Within DFT-r2SCAN, CaAu [No. 63] (a < c < b) is found to have a cell parameter a of 3.989 angstrom, a unit cell dimension b of 11.037 angstrom and a lattice parameter c of 4.579 angstrom.
Within DFT (LDA), perovskite SrTiO3 with 1 Hf for Ti in 4 formula units ((001) film clamped to the lattice of SrRuO3, space group P1, pseudocubic axes a ≤ b) (remark: not checked against measurements; functionals give different space groups; for one orientation of the dopants) is found to have an a-axis lattice constant of 3.864 angstrom, a unit-cell dimension b of 3.864 angstrom, a lattice parameter c of 3.964 angstrom, a volume per formula unit of 59.19 Å^3 and an average cation–anion–cation bond angle between linked octahedra of 168.2 °.
Zn and Si co-doped wurtzite Al0.75Sc0.25N (2.08% and 2.08% of cation sites, respectively) (σ = 0, single SQS configuration, Al34Sc12SiZnN48) was studied in r2SCAN+rVV10 (remark: not checked against measurements), where its a-axis lattice constant equals 3.216 angstrom and its lattice constant c equals 5.012 angstrom.
Within r2SCAN+rVV10, polar orthorhombic (Pca21) ZrO2 ((101) film at +2% biaxial strain) (remark: not checked against measurements) is found to have an a-axis lattice constant of 5.282 angstrom, a cell length b of 5.162 angstrom and a lattice constant c of 5.091 angstrom.
polar orthorhombic (Pca21) ZrO2 with Ni on 9.38% of the cation sites and compensating vacancies on 4.69% of the O sites (stress-free, one quasi-random Zr29Ni3O61 cell) was studied in DFT-PBEsol (remark: not checked against measurements), where its a-axis lattice constant equals 5.204 angstrom, its cell length b equals 5.060 angstrom and its lattice constant c equals 5.073 angstrom.
Within RPBE, Ru [No. 194] is found to have a cell parameter a of 2.735 angstrom and a lattice parameter c of 4.311 angstrom.
rock-salt-structured MgO with Mg-site Be substitution (4 in 16 f.u.) (single quasirandom P1 structure, (001) thin film at a biaxial misfit strain of -2%, pseudocubic lattice parameters a ≤ b) was studied in DFT (LDA) (remark: not checked against measurements), where its a-axis lattice constant equals 4.031 angstrom, its unit-cell dimension b equals 4.033 angstrom, its lattice parameter c equals 4.200 angstrom, its volume per formula unit equals 17.06 Å^3 and its maximum deviation of the cell angles from 90° equals 1.3 °.
Within r2SCAN+rVV10, rutile TiO2 ((001) film at 0% biaxial strain, space group P42/mnm, the ideal rutile cell's axes a ≤ b) (remark: not checked against measurements) is found to have an a-axis lattice constant of 4.584 angstrom, a unit-cell dimension b of 4.584 angstrom, a lattice parameter c of 2.951 angstrom and a volume per formula unit of 31.00 Å^3.
Within DFT-PBEsol, Sr and Zr co-doped wurtzite AlN (12.5% and 12.5% of cation sites, respectively) (σ = 0, single SQS configuration, Al36Sr6Zr6N48) (remark: not checked against measurements) is found to have an a-axis lattice constant of 3.281 angstrom and a lattice constant c of 5.162 angstrom.
rocksalt-structured AlN with substitutional Y at a cation fraction of 4.17% (σ = 0, single SQS configuration, Al46Y2N48) was studied in r2SCAN+rVV10 (remark: not checked against measurements), where its a-axis lattice constant equals 4.084 angstrom.
calcium and tantalum co-doped AlN, hexagonal BN-like polymorph with planarity enforced, 4.17% and 2.08% of cation sites respectively (σ = 0, single SQS configuration, Al45Ca2TaN48) was studied in DFT (LDA) (remark: not checked against measurements), where its a-axis lattice constant equals 3.312 angstrom and its lattice constant c equals 4.146 angstrom.
Within DFT (LDA), zinc-blende AlN co-doped with 2.08% Be on the cation sublattice and 2.08% O on the anion sublattice (σ = 0, single SQS configuration, Al47BeN47O) (remark: not checked against measurements) is found to have an a-axis lattice constant of 4.335 angstrom.